Calculated properties

Within HSE06+D3(BJ), an arsenic dopant on a selenium site (site 2 of 3) in a sheet of PdSe6I2 (site fraction 1/24) is found to have an ionization potential of 6.20 eV.
Within r²SCAN+rVV10, the orthorhombic CaNi2O5 (100) surface [Pmmn, orthorhombic] (3.6-Å-thick slab) is found to have an ionization potential of 5.55 eV.
Within r²SCAN+D3(BJ)-ATM, the triclinic Sr2GeAsSb (100) surface [P-1, triclinic] (13.5-Å-thick slab) is found to have an ionization potential of 3.62 eV.
the tetragonal IrInO4 (110) surface [I41md, tetragonal] (4.6-Å-thick slab) was studied in optB88-vdW, where its ionization potential equals 6.52 eV.
the rhombohedral Al2AsSb (010) surface [R-3m, rhombohedral] (3.8-Å-thick slab) was studied in hybrid DFT (HSE06), where its ionization potential equals 4.76 eV.
Within DFT (LDA), a neutral missing selenium atom (site 2 of 2) in a sheet of Mo4S5Se2Te (supercell size: 36 atoms) (remark: doubtful) is found to have an ionization potential of 5.34 eV.
Within HISS, a nanosheet of monoclinic PtSn2Nb2S10 [Cm, monoclinic] (1 ML) is found to have an ionization potential of 6.08 eV.
Within DFT (LDA), the monoclinic Pb5SnS6 (110) surface [P2/m, monoclinic] (7.2-Å-thick slab) is found to have an ionization potential of 5.18 eV.